Computed values

## Th3RuTe2 (C2/m)
r2SCAN+rVV10 results
enthalpy of formation: -1.09 eV atom⁻¹

## Sc3PtCu2 (P-3m1)
DFT-r2SCAN results
enthalpy of formation: -0.65 eV atom⁻¹

## LaGaTe2 (Pmc21)
r2SCAN+rVV10 results
enthalpy of formation: -1.00 eV atom⁻¹

## MgZn2O3 (Immm)
DFT-r2SCAN results
enthalpy of formation: -2.02 eV atom⁻¹

## Hf2CuGe2 (C2/m)
DFT-r2SCAN results
enthalpy of formation: -0.59 eV atom⁻¹

## Ti6ON (P-31c)
DFT-r2SCAN results
enthalpy of formation: -1.30 eV atom⁻¹

## Ca2Zn2Te (R-3m), no spin
DFT-r2SCAN results
enthalpy of formation: -0.86 eV atom⁻¹

## DyCr(BO3)2 (R-3)
r2SCAN+U results
enthalpy of formation: -3.00 eV atom⁻¹

## Sc3Rh (P63/mmc), no spin
r2SCAN+rVV10 results
enthalpy of formation: -0.37 eV atom⁻¹

## Sc2ZnN (Cmcm)
r2SCAN+rVV10 results
enthalpy of formation: -1.27 eV atom⁻¹

## Zr5As2Te4 (R-3m)
r2SCAN+rVV10 results
enthalpy of formation: -1.17 eV atom⁻¹

## Rb2HgF4 (I4/mmm)
r2SCAN0 results
enthalpy of formation: -2.42 eV atom⁻¹

## Ga8GeSi7O28 (P1)
DFT-r2SCAN results
enthalpy of formation: -2.48 eV atom⁻¹

## Cd4Ta2O9 (P-3c1)
DFT-r2SCAN results
enthalpy of formation: -2.16 eV atom⁻¹

## Au5Hg8 (I-43m)
DFT-r2SCAN results
enthalpy of formation: 0.10 eV atom⁻¹

## Sc3MoN4 (I-43m)
HSEsol results
enthalpy of formation: -1.84 eV atom⁻¹